| Compound | Space group | Theory | Lattice constant a [Å] | Lattice constant c [Å] | Density [g/cm³] | Mean distance to the nearest neighbour [Å] |
|---|---|---|---|---|---|---|
| PbCl$_2$F | I4/mmm | hybrid DFT (HSE06) | 7.614 | 8.993 | 3.785 | 2.345 |